DFT results

| compound | space group | case | method | result |
|---|---|---|---|---|
| YAl3N4 | Cm | Au on Al's site, an ordered alloy, on the 2a site with 4 N neighbours at a mean 1.96 Å | DD-RSH-CAM | Au–N nearest-neighbour bond length for charge -2 2.10 Å; displacement of Au from the lattice site in charge state -2 0.62 Å; Au–N nearest-neighbour bond length for charge -4 2.12 Å; displacement of Au from the lattice site in charge state -4 0.65 Å |
| Al7BN8 | Cm | Au dopant on a B site, ordered alloy | HSE | Au–N nearest-neighbour bond length for charge +1 2.09 Å; displacement of Au from the lattice site in charge state +1 0.38 Å; Au–N nearest-neighbour bond length for charge 0 2.07 Å; displacement of Au from the lattice site in charge state 0 0.29 Å; Au–N nearest-neighbour bond length for charge -1 2.16 Å; displacement of Au from the lattice site in charge state -1 0.15 Å |